{"compound": "GaB₃N₃P", "space_group": "P3m1, #156", "system": "(112̄0) facet, t_film = 7.2 Å", "method": "optPBE-vdW", "electron affinity (EA) [eV]": 4.1}
{"compound": "Sc₄ZrNi₅ intermetallic", "space_group": "P4/mmm, #123", "system": "(110) facet, t_film = 4.4 Å", "method": "r²SCAN", "near-Fermi-level density of states (DOS, window half-width ≈ 0.2 eV) [states/eV per atom]": 0.830}
{"compound": "sodium barium tantalum oxide (NaBa₃Ta₂O₉)", "space_group": "P3̄m1, #164", "system": "neutral missing Ta atom, simulation box of 45 atoms", "method": "optB86b-vdW", "near-Fermi-level density of states (DOS, window half-width ≈ 0.4 eV) [states/eV per atom]": 0.699}
{"compound": "iron iridium oxide (Fe₂Ir₂O₇)", "space_group": "Fd3̄m, #227", "method": "HSE", "remark": "not the ground state; doubtful", "largest atomic spin magnetic moment [μ_B]": 4.173}
{"compound": "ordered Sc₀.₆Ga₀.₄N", "space_group": "Immm, #71", "system": "(010) facet, t_film = 8.9 Å", "method": "r²SCAN", "E_vac − E_VBM [eV]": 4.2}
{"compound": "lithium strontium iron nitride (LiSr₂Fe₂N₃)", "space_group": "C2/c, #15", "system": "neutral missing N atom (6-fold site), simulation box of 32 atoms", "method": "r²SCAN", "near-Fermi-level density of states (DOS, window half-width ≈ 0.4 eV) [states/eV per atom]": 0.166, "spin polarization ratio near the Fermi energy [%]": 11.90, "cell spin magnetic moment [μ_B]": 0.969, "largest atomic spin magnetic moment [μ_B]": 2.677}
{"compound": "hafnium nitride (Hf₃N)", "space_group": "P6₃22, #182", "system": "(112̄0) facet, t_film = 5.5 Å", "method": "HSE", "remark": "doubtful: it includes the strain energy of another functional's geometry", "surface energy [J/m2]": 2.7}
{"compound": "InAl₅N₅P", "space_group": "Cm, #8", "system": "neutral missing N atom (site 2 of 5), 36-atom supercell, referenced to the pure elements", "method": "r²SCAN", "formation energy [eV]": 5.0}
{"compound": "Pt8Ni", "space_group": "I4/mmm", "method": "EAM (force field)", "V/N [Å^3/atom]": 15}
{"compound": "Mg₂LaZn₂Sn₂ intermetallic", "space_group": "R3̄m, #166", "method": "MACE-MPA-0 (machine-learned potential)", "heat of formation [eV per atom]": -0.3}
{"compound": "titanium vanadium germanide (TiVGe)", "space_group": "P4/nmm, #129", "system": "(100) facet, t_film = 10.6 Å", "method": "LDA", "near-Fermi-level density of states (DOS, window half-width ≈ 0.2 eV) [states/eV per atom]": 0.942}
{"compound": "rubidium potassium silver telluride (RbKAg₂Te₂)", "space_group": "P3̄m1, #164", "method": "WC", "calculated energy gap [eV]": 0.5}
{"compound": "yttrium rhodium tin phosphide (YRh₅SnP₂)", "space_group": "P4/mmm, #123", "system": "neutral Rh antisite on the Sn site, simulation box of 36 atoms", "method": "HISS", "near-Fermi-level density of states (DOS, window half-width ≈ 0.4 eV) [states/eV per atom]": 0.393}
{"compound": "lutetium fluoride", "space_group": "Pm3̄m, #221", "system": "neutral Cu interstitial, simulation box of 32 atoms", "method": "r²SCAN", "remark": "doubtful: two programs disagree under PBEsol", "largest atomic spin magnetic moment [μ_B]": 0.556}
{"compound": "Co₃CuAl₄ intermetallic", "space_group": "P2/m, #10", "system": "(110) facet, t_film = 4.6 Å", "method": "MACE-MPA-0 (machine-learned potential)", "surface energy [J/m2]": 1.7}
{"compound": "barium hexafluoronickelate(IV)", "system": "thin film exposing the (112̄0) face, film thickness ~11 Å", "method": "BEEF-vdW", "E_vac − E_VBM [eV]": 8.9}
{"compound": "NbMoSe₃Te", "space_group": "P3̄m1, #164", "system": "Bi on the Te site, site fraction 1/6", "method": "HSE", "near-Fermi-level density of states (DOS, window half-width ≈ 0.4 eV) [states/eV per atom]": 0.313}
{"compound": "Ir₃Rh intermetallic", "space_group": "C2/m, #12", "system": "neutral missing Ir atom (site 2 of 3), supercell size: 32 atoms, chemical potential limit: Ir-rich", "method": "r²SCAN", "formation energy [eV]": 1.7}
{"compound": "Al2NP", "space_group": "Cm", "system": "(010) surface, 6.9 Å film", "method": "HISS", "E_vac − E_VBM [eV]": 6.2}
{"compound": "barium iodide (BaI₄)", "space_group": "P1̄, #2", "system": "(100) facet, t_film = 5.7 Å", "method": "optB88-vdW", "E_vac − E_VBM [eV]": 6.1}
{"compound": "Ti₄NbCN₄", "space_group": "I4/mmm, #139", "system": "neutral missing Ti atom (next to 6 N), simulation box of 50 atoms", "method": "HSE", "near-Fermi-level density of states (DOS, window half-width ≈ 0.4 eV) [states/eV per atom]": 0.282}
{"compound": "H₂CoO₂", "space_group": "P3̄m1, #164", "system": "2D form, 1-layer slab", "method": "HSE", "largest atomic spin magnetic moment [μ_B]": 2.722}
{"compound": "α-GeSe", "space_group": "Pnma", "system": "Mn substituting for Ge, 1 in 16", "method": "r²SCAN", "remark": "doubtful: it includes the strain energy of another functional's geometry", "substitutional energy [eV]": -0.7}
{"compound": "Pd₃Ni₃GeSi₂", "space_group": "P6̄2m, #189", "method": "OFR2", "near-Fermi-level density of states (DOS, window half-width ≈ 0.4 eV) [states/eV per atom]": 0.301}
{"compound": "ordered AlP₀.₅As₀.₅", "space_group": "P6̄m2, #187", "system": "(112̄0) facet, t_film = 9.1 Å", "method": "MVS", "electron affinity (EA) [eV]": 4.1}
{"compound": "KNaNbOF₅", "space_group": "P4/nmm, #129", "system": "(100) facet, t_film = 6.0 Å", "method": "r²SCAN", "mean nearest-neighbour distance [Å]": 2.045, "slab thickness d between the centres of the outermost atoms [Å]": 5.668, "shortest interatomic distance [Å]": 1.741}
{"compound": "Y₂Pd₅Ag intermetallic", "space_group": "I4/mmm, #139", "system": "Cu on the Ag site, site fraction 1/4", "method": "GGA-PBEsol", "remark": "doubtful", "near-Fermi-level density of states (DOS, window half-width ≈ 0.4 eV) [states/eV per atom]": 0.177}
{"compound": "YTe2", "space_group": "P4/nmm", "system": "(100) surface, 19.7 Å film", "method": "r²SCAN+SOC", "workfunction [eV]": 5.4}
{"compound": "ordered PtS₀.₅Se₁.₅", "system": "neutral Pt antisite on the Se site (site 1 of 2) in a sheet, simulation box of 24 atoms", "method": "GGA-PBEsol", "electron affinity (EA) [eV]": 4.5}
{"compound": "Cd₃STe₂", "space_group": "P3m1, #156", "system": "(112̄0) facet, t_film = 8.9 Å", "method": "r²SCAN", "E_vac − E_VBM [eV]": 5.7}
{"compound": "barium calcium tantalum oxide (Ba₂CaTaO₆)", "space_group": "C2/m, #12", "method": "r²SCAN", "V/N [Å^3/atom]": 15}
{"compound": "ordered In₀.₇₅Ga₀.₂₅As", "space_group": "P3m1, #156", "system": "Sn on the Ga site, site fraction 1/4", "method": "r²SCAN", "remark": "doubtful", "cell spin magnetic moment [μ_B]": 0.444, "largest atomic spin magnetic moment [μ_B]": 0.069}